DFT results

Q: What does HSE06+D3 give for triclinic NO₂ in P1̄, No. 2 (pressurized to 6 GPa)?
A: The largest O–ligand distance in the first coordination shell is 1.187 Å and the volumetric change is -23.19 %.

Q: What does DFT-PBEsol give for rhombohedral Ba₂BiBr in R3̄m, No. 166 (constrained to the Ba₂BiI lattice)?
A: The VRH shear modulus G is 9.10 GPa, the VRH-averaged elastic modulus E is 22.73 GPa, the stiffness matrix element C11 is 32.62 GPa, the stiffness matrix element C12 is 11.41 GPa and the stiffness matrix element C13 is 8.40 GPa.

Q: What does DFT-PBEsol give for tetragonal Sc₂CrIr₉ in P4/mmm, No. 123?
A: The average volume per atom is 14.3 Å³/atom.

Q: What does PET-OMat-S (machine-learned potential) give for tetragonal MnPd₃Co₃Pt in P4mm, No. 99?
A: The formation enthalpy is -0.06 eV per atom.

Q: What does DFT-HSE06 give for CdMgS2 in I-42d (on the lattice of PbMgS2)?
A: The mean nearest-neighbour distance is 2.624 Å and the mean distance d_avg of the 4 nearest atoms from the Cd site is 2.691 Å.

Q: What does MS-PBEl give for tetragonal Al₂GaP₂As in I4mm, No. 107?
A: The average volume per atom is 17.1 Å³/atom.

Task: estimate the rVV10 result for triclinic C₄H₅Cl₃O₃ in P1̄, No. 2 (pressurized to 6 GPa).
Answer: average volume per atom 9.9 Å³/atom

Task: estimate the DFT-PBEsol result for tetragonal Rb₂ZnCl₂Br₂ in I4/mmm, No. 139.
Answer: softest optical mode frequency at q = 0 (negative if unstable) 50.23 cm-1

Q: What does SCAN give for orthorhombic SrAuSn₂ in Cmcm, No. 63 (remark: doubtful: it includes the strain energy of another functional's geometry)?
A: The formation enthalpy is -0.70 eV per atom.

Q: What does mBEEF give for cubic Ba₂IrNiO₆ in Fm3̄m, No. 225?
A: The formation enthalpy is -1.89 eV per atom.

Task: estimate the DFT-r2SCAN result for TiHf2VO8 in C222 (+1% biaxial strain in the (100) plane).
Answer: spin polarization near the Fermi level 98.50 %, max. atomic spin moment m_s 0.878 μB and average in-plane normal stress (+ tensile, − compressive) 2.101 GPa

Task: estimate the DFT-PBEsol result for tetragonal Sc₃Rh₂Pt in P4/mmm, No. 123 (biaxial ε_∥ = -1%, (001) plane) (remark: doubtful: the k-mesh, or the interpolation on it, may be too coarse).
Answer: DOS near E_F (about ±0.2 eV) 0.435 states/eV per atom, E_strained − E_unstrained 2.462 meV per atom and average in-plane normal stress (+ tensile, − compressive) -2.390 GPa